Mg$_{2}$BeCo$_{5}$B$_{2}$ (P4/mbm); PBE; volume: 10.1 Å³ per atom
Hf$_{2}$ZrSnSe$_{8}$ (C2/m); r2SCAN+rVV10; volume: 26.3 Å³ per atom